Calculated properties

Cs2Ba2(CO3)3 (I2_13) by r2SCAN (remark: signs depend on the cell's orientation) => SHG coefficient d14 -0.25 pm/V